V_Ge near the fully strained Si0.5Ge0.5/Si(001) heterointerface, 2.1 Å into the Si0.5Ge0.5 from interface 1, at a site bonded to 4 Si, Fermi level at the VBM of Si0.5Ge0.5, against Ge
functional: HISS
remark: one site in one model; a nearby site is lower; a lower state of another sort isn't counted; not checked against measurements
E_f (q = 0): 4.30 eV
E_f (q = -1): 4.81 eV

Zn–Te bond scission in Zn(OH)(H2O)2-TeH, a molecular model of ZnTe, via acidic hydrolysis with H3O⁺ in water, 3 further explicit waters, etchant at 1 mol/L, hydrolysis
functional: LC-ωPBE-D3(BJ)/SMD//B3LYP-D4
remark: this method missed its lab check; includes the metal's uptake of water; the metal may hold too few waters
reactant-complex free energy at 25 °C, referenced to the free reactants: -32.5 kJ/mol
G(TS) − ΣG(isolated reactants) for Zn–Te bond cleavage at 25 °C: 11.3 kJ/mol
Gibbs free energy change from the separated reactants to the product complex at 25 °C: -8.9 kJ/mol

an As dangling bond (backed by two Ga and one In) with O in place of the As near the interface of Al2O3 on In0.5Ga0.5As(110), 0.6 Å into the In0.5Ga0.5As from interface 1, the upper (110) face of In0.5Ga0.5As against Al2O3
functional: HISS
remark: one site in one model; one charge is only metastable; the same calculation in HSE06 missed its lab check
Fermi level position above the In0.5Ga0.5As VBM where the stable charge state changes between +1 and 0: -0.56 eV

vanadium(III) nitride (space group P-6m2), substitutional Si on the N site, rich limits set by the pure elements or spontaneous vacancies, ignoring other compounds
functional: PBEsol on r2SCAN geometries
remark: not checked against measurements
heat of solution of bulk silicon at the V-rich limit: 4.02 eV
heat of solution of bulk silicon at the N-rich limit: 6.77 eV

fcc nickel, migration of the Sn_Ni–Va_Ni pair, path: the lowest for long-range travel
functional: RPBE
remark: this method missed its lab check
migration barrier at a hydrostatic volumetric strain of -1.5%: 1.223 eV
migration barrier at a hydrostatic volumetric strain of +1.5%: 1.155 eV
Em at -2% biaxial (111) in-plane strain, most favourable orientation: 1.244 eV
Em at +2% biaxial (111) in-plane strain, most favourable orientation: 1.134 eV
lowest migration barrier over all orientations with uniaxial stress along [100] giving -1% strain: 1.156 eV
lowest migration barrier over all orientations with uniaxial stress along [100] giving +1% strain: 1.130 eV

hydroxylated rutile SnO2(110) with 4.7 terminal OH and 4.7 bridging OH per nm², reaction O-H* + SnH4 → O-SnH3* + H2 (first ligand exchange), 1.29 nm² cell
functional: rev-vdW-DF2//r2SCAN+rVV10
remark: r2SCAN+rVV10 missed its lab check on barriers; sensitive to the slab's thickness
activation barrier from the adsorbed state: 1.01 eV
energy of the transition state above the separated reactants: 0.76 eV
activation energy of the reverse reaction starting from the adsorbed products: 1.03 eV
overall energy barrier including desorption (largest rise from any state to a later one): 1.01 eV

(010) 180° DW in polar Pca21-phase Zr0.750Ti0.250O2, with the tetragonal pattern reversed and the polar layers in register, which is locally Pbca, one random arrangement of 168 sites
functional: LDA on r2SCAN+rVV10 geometries
remark: not checked against measurements
DW energy: -1 mJ/m²

bare monoclinic ZrO2(-111), recoil ejection of O from the surface, kick 50° from the outward normal at a random open azimuth to the O atom, which has 2 O-Zr bonds to the surface and is outermost, 1.33 nm² cell at 0 K
functional: r²SCAN
remark: not checked against measurements
ΔE for removal of neutral O to infinity (all atoms frozen): 9.42 eV